formula	space group	theory	result
Y2Au3Al	Fmmm	DFT (r2SCAN)	ρλ along the worst axis 15.9 ×10⁻¹⁶ Ω m²
LaRh5Sn2	Immm	DFT (r2SCAN)	ρλ along the worst axis 21.9 ×10⁻¹⁶ Ω m²
Mn2ZnC	P63/mmc	DFT (r2SCAN)	zz component of the Mn electric-field-gradient tensor in its principal axis system 0.72 ×10²¹ V/m²; (Vxx − Vyy)/Vzz at the Mn site 0.00; magnitude of e²qQ/h at the Mn site 5.73 MHz; highest Mn NQR frequency 1.72 MHz; zz component of the Zn electric-field-gradient tensor in its principal axis system -6.79 ×10²¹ V/m²; (Vxx − Vyy)/Vzz at the Zn site 0.00
La2Pt2O5	P42/m	hybrid DFT (HSE06)	theoretical minimum direct band gap 3.28 eV; theoretical energy gap including spin-orbit interaction 3.02 eV; theoretical direct band gap with SOC 3.02 eV
La3Co2Ni4	C2/m	DFT (r2SCAN)	net magnetic moment μ 0.00 μ_B/atom
Cs2TlScF6	Fm-3m	DFT (r2SCAN)	average Cs Bader charge 0.92 e; average Tl Bader charge 0.88 e; average Sc Bader charge 2.22 e; average F Bader charge -0.82 e
MoO3	Pc	DFT (r2SCAN)	E(VB) − E(VB−1) 0.00 eV
hexagonal yttrium hydroxide	P63/m	DFT (r2SCAN)	zz component of the H electric-field-gradient tensor in its principal axis system 4.52 ×10²¹ V/m²; (Vxx − Vyy)/Vzz at the H site 0.01; magnitude of e²qQ/h at the H site 0.312 MHz; highest H NQR frequency 0.235 MHz